Calculated properties

Calculations on Zr6PtGa (space group P4/mmm) with r2SCAN meta-GGA yield a formation enthalpy of -0.40 eV per atom.

With GGA-PBEsol, we obtain for BaTaS3 (space group P63/mmc) a formation enthalpy of -1.57 eV per atom.